| compound | system | theory | remark | result |
|---|---|---|---|---|
| monoclinic hafnia | Hf-site vanadium, charge +2, spin 1/2, about C1 symmetry, nucleus: O with 3 Hf at 2.14 to 2.20 Å and 1 O at 2.44 Å, with the most spin | r²SCAN on HSE06 geometries | a lower, rearranged state exists; in a test radical the isotropic part was over 25% off the all-electron value | isotropic ¹⁷O hyperfine coupling a -86.6 MHz; axial ¹⁷O hyperfine coupling b (A∥ = a + 2b) -106 MHz |
| alpha-aluminum oxide | nearest-neighbor Ge(Al)–Ge(Al) pair, charge -1, spin 1/2, about C1 symmetry, nucleus: O with 3 Al at 1.85 to 1.98 Å and 1 Ge at 2.14 Å, 2.14 Å from the atom with the most spin | DD-PBE0 on HSE06 geometries | this charge is never the stable one | isotropic ¹⁷O hyperfine coupling a -42.5 MHz; axial ¹⁷O hyperfine coupling b (A∥ = a + 2b) -8.22 MHz; quadrupole coupling eQVzz/h of ¹⁷O 2.33 MHz; net spin on the atom (in its Voronoi cell) 0.049 electrons |